Simulation summary

With PBEsol ΔSCF on HSE06 geometries, we obtain for an N atom (bonded to 3 Si at 1.72 to 1.73 Å; 4.5 Å from the defect's centre; 1.0 Å into the amorphous SiO2 from the interface at the Si face (0001) of 4H-SiC) at an O vacancy (charge 0; 3.9 Å into the amorphous SiO2 from the interface at the Si face (0001) of 4H-SiC) in a stack of nitrided 4H-SiC/SiO2 stack with (0001) and (000-1) interfaces (remark: atoms' shifts narrowly missed their lab check; one small model of the interface) a N 1s BE (vs. 4H-SiC VBM, calibrated to one measured line) of 396.73 eV.
With HSE06 hybrid DFT, we obtain for an O vacancy with added NH near the interface of amorphous Al2O3 on β-Ga2O3(-201) (in the amorphous Al2O3, 1.1 Å away from interface 1) (remark: one site in one model; a lower structure may be missing; the passivant doesn't stay bonded at the defect; includes a wider rearrangement of the stack; not checked against measurements) a binding energy (positive if bound) relative to a free NH radical (Fermi level at the VBM of β-Ga2O3) of 6.76 eV.
With RPBE on r²SCAN+rVV10 geometries, we obtain for a ferroelectric Pca2_1 ZrO2(001) film sandwiched between Mo(110) electrodes under short-circuit conditions (8 cation planes thick, bcc Mo strained to fit the film, abrupt single-domain model, polarization counted from cubic fluorite, with 1 O added for each outermost cation at its top interface, at the bottom electrode) (remark: the same calculation in r2SCAN+rVV10 missed its lab check; includes any change in the interface's bonding) a ΔΦ_B for electrons (P away from electrode − P toward electrode) of 0.00 eV.
With r²SCAN+rVV10, we obtain for interstitial oxygen near the interface between amorphous HfO2 and monolayer WS2 (0.1 Å into the monolayer WS2 from interface 1, bonded to 1 S at charge 0, bonded to 1 H + 1 Hf at charge -2) (remark: one site in one model; a metastable level in HSE06; the same calculation in HSE06 missed its lab check) a (0/-1) charge transition level above the VBM of monolayer WS2 of 1.59 eV.